| Compound | Case | Method | Remark | Result |
|---|---|---|---|---|
| rutile-phase TiO$_{2}$ containing 1 Ta in place of Ti and 1 N in place of O per 16 formula units | stress-free monoclinic cell (Cm), most stable ordering examined, axes of the rutile prototype with a ≤ b, constant-strain values for one domain at 0 K | r2SCAN+rVV10 with PBEsol's Born charges and ε∞ | this method missed its lab check; functionals disagree on how polar it is; the cell is polar, so this may be a frozen ferroelectric's response; undoped rutile TiO2 comes out much too soft | dielectric constant along c between fields of ±1 MV/cm 264; field-induced polarisation along c at 1 MV/cm, stiffer sense 22.62 μC cm⁻²; capacitive energy density on charging to 1 MV/cm along +c or −c, whichever is dielectrically stiffer 9.61 J/cm³; induced polarization P$_{ind}$ at E = 1 MV/cm (along c, softer polarity) 23.97 μC cm⁻²; ESD at 1 MV/cm (along c, softer polarity) 10.16 J/cm³ |
| single Ni atom on free-standing monolayer 1H-MoSe$_{2}$ with a single Mo vacancy | as-landed position, N$_{sheet}$ = 80 with PBC | HSE06+rVV10 on r2SCAN+rVV10 geometries | - | highest occupied eigenvalue aligned to the electrostatic vacuum potential on the atom's side -5.52 eV; energy of the lowest unoccupied state referenced to the atom-side vacuum level -4.48 eV |
| gas-phase reaction LuF3 → LuF2 + F | - | ωB97M(2)//PBE0-D3(BJ) | not checked against measurements | DH_298 (bond dissociation enthalpy) 608.7 kJ/mol |
| Si dangling bond back-bonded to three O atoms near the Si(001)/SiO$_{2}$ interface, model 4 | 3.3 Å into the amorphous SiO2 from interface 1, total charge 0, reaction: Si• + H2 → Si-H + H | RPBE | one path at one site in one model; the same calculation in HSE06 missed its lab check | E$_{a}$,fwd 0.62 eV |
| In-Ga-Zn oxide (amorphous, 4:2:3 metal atomic ratio) | O atom (bonded to 3 In and 1 Zn at 2.11 to 2.21 Å), defect-free, melt-quenched sample 2 | HSE06 on r2SCAN geometries | such values missed their lab check; a learned potential made the glass | NQCC C_Q for ¹⁷O -3.42 MHz |
| the reaction Al(CH3CH(CH2)CH3)3* + CuCl* → Al(CH3CH(CH2)CH3)3Cl* + Cu* on Al-terminated θ-CuAl2(001) | - | harmonic transition-state theory on optB88-vdW//rev-vdW-DF2 | the same calculation in rev-vdW-DF2 missed its lab check on barriers; only an estimate, as no saddle converged; further bonds break past the saddle | log10 k$_{fwd}$ (s⁻¹ per site, unit coverages) at 200 °C 0.5; log10 k$_{fwd}$ (s⁻¹ per site, unit coverages) at 300 °C 2.4; log10 k$_{fwd}$ (s⁻¹ per site, unit coverages) at 400 °C 3.7 |
| NH$_{3}$(a) → NH$_{2}$(a) + H(a) on the Rh(211) facet | - | harmonic transition-state theory on RPBE//rev-vdW-DF2 | - | log10 of the rate constant of the forward reaction in s⁻¹ at 200 °C 3.1; log10 of the rate constant of the forward reaction in s⁻¹ at 300 °C 4.6; log10 of the rate constant of the forward reaction in s⁻¹ at 400 °C 5.7; 300 °C reverse rate constant per site at unit coverages, log10(k/s⁻¹) 2.5; base-10 logarithm of the reactive sticking coefficient at 300 °C -4.7 |
| gaseous InCl2(OH) | - | PBE0-D3(BJ) | - | shortest centre–ligand In–Cl bond length 2.292 Å; longest In–Cl distance from central atom to ligand 2.308 Å; In-O bond length (central atom to ligand) 1.962 Å; intrinsic atomic orbital (IAO) charge of the central In atom 1.17 e; QTAIM atomic charge q(In) at the central atom 1.70 e |
| fluorine-covered α-cristobalite SiO$_{2}$(101) at 4.9 F atoms/nm² | etch step (*O)3SiF + CHF3(g) → (*O)2SiF2 + *OCHF2 (CHF3 breaking the Si-O back bond), cell area 1.63 nm² | r2SCAN+rVV10 | charges from the smooth valence density | total Bader charge Q of the gas-derived atoms in the TS structure -0.01 e; total Bader charge Q of the gas-derived atoms in the adsorbed-product structure -0.25 e |
| amorphous ternary oxide containing indium and zinc in a mole ratio of 1 to 2 | In atom (neighbours O at 2.03, 2.13, 2.17, 2.22 and 2.35 Å; nearest metal Zn at 2.85 Å; 4.92 Å from the defect) at an O vacancy (charge +1; the missing O was bonded to 2 In and 2 Zn; nearest metals In at 2.0 Å, Zn at 2.1 Å, In at 2.2 Å, Zn at 2.9 Å and Zn at 3.5 Å) | HSE06 on r2SCAN geometries | not checked against measurements; a learned potential made the glass; it may ionize in a larger cell; this method's Ga and In couplings were 30 to 70% too small in two measured radicals; the isotropic part lacks core polarization; this form is never the stable one in HSE06 | isotropic part of the ¹¹⁵In hyperfine tensor 95.0 MHz; principal hyperfine parameter A$_{ii}$ of ¹¹⁵In (smallest in magnitude) 94.0 MHz; principal value of A(¹¹⁵In) with the second-largest magnitude 94.0 MHz; largest-magnitude principal value of the ¹¹⁵In hyperfine tensor 99.0 MHz |
| Heusler Ni$_{2}$ZnGe | - | PBEsol + Boltzmann transport | the same calculation in r2SCAN missed its lab check; the mean free path is too short for Boltzmann transport to be reliable | λ$_{mfp}$ at 295 K, from ρλ/ρ$_{e}$-ph 4.32 nm; current-weighted average mean free path of electrons at 295 K 5.72 nm |
| Co dopant at the coincident-lattice interphase boundary between Ru(0001) and body-centred cubic Ta(110) | solute coverage 1 atom per 0.76 nm², 6:5 coincidence cell, 19.5° rotation, Ta strained 0.2% and -1.8% | r²SCAN | this method missed its lab check; an idealized interface, with no sites tried inside the Ta; the conductor would break within itself first | free-surface minus interface segregation energy per solute atom (Rice-Wang, negative = embrittling), with the solute on the Ru fracture surface -0.15 eV; change in ideal work of separation per area, solute remaining on the Ru surface -0.03 J m⁻² |